Within r2SCAN ΔSCF on r2SCAN+rVV10 geometries, a C atom (in C6H20AlN3; bonded to 3 H and N; C-N 1.48 Å; one of 5 alike) of reacted Al(NMe2)3 (turned into C6H20AlN3 (with H2 from the slab, on O)) on α-quartz SiO2(0001) with 9.7 geminal silanols per nm² (coverage 0.70 per nm²) (remark: not checked against measurements; other products may be lower) is found to have a C 1s ΔBE vs. C bonded to 3 H and N in the gas-phase TDMAA monomer of 1.21 eV, an initial-state part of the C 1s shift (relative to C bonded to 3 H and N in gaseous Al(NMe2)3) of 1.95 eV and a final-state (screening) part of the C 1s shift (relative to C bonded to 3 H and N in gaseous Al(NMe2)3) of -0.74 eV.